## AlLa2NiO6 in C2/m
RPBE results
remark: doubtful: the gap is so narrow that the bands may be inverted
hole conductivity effective mass (directional harmonic mean): 2.433 mₑ

## LaLuNbO8Ta in P2, ε_biax = +2% in the (010) plane, all other strains zero
AM05 results
hole conductivity effective mass (directional harmonic mean): 2.027 mₑ

## Sc4SeTe5 in Cm
rVV10 results
hole conductivity effective mass (directional harmonic mean): 0.452 mₑ

## CdMgO3Zn in P3m1, uniaxial [1-100] strain of +1.5%, laterally clamped
WC results
remark: doubtful
hole conductivity effective mass (directional harmonic mean): 1.112 mₑ